In2O3Si (Pmma)
functional: r2SCAN
net magnetic moment: 0.00 μB/atom

LiS4ScZn2 (R-3m)
functional: r2SCAN
shear modulus: 31 GPa
Young's modulus: 79 GPa